DFT results

compound, case, functional, remark, Hf 4f7/2 XPS binding energy referred to the vacuum level of the surface before adsorption and calibrated to a single measured peak [eV]
"OH-terminated m-HfO2(-111) (terminal OH: 2.3 nm⁻², bridging OH: 2.3 nm⁻²)", "surface Hf atom (bonded to 7 O; 1.5 Å below the adsorbate-free surface's top heavy atom) beside the adsorbed product of the step O-H* + SiMe3(NMe2) → O-SiMe3* + HNMe2, surface coverage 0.76 nm⁻²", r²SCAN ΔSCF on r²SCAN+rVV10 geometries, "its lab check passed, but had no case like this; its calibration, in a metal, may not carry over; the product may have lower forms; less sure for a transition metal in a compound", 21.64